Calculated properties

We ran r2SCAN+rVV10 on N substituting for O (site 1 of 3) in Mg5ZnO6 (R32) (1 in 24) and found that its net spin magnetic moment per cell is 1 μ_B and its largest local spin magnetic moment μ$_{spin}$ is 0.658 μ_B.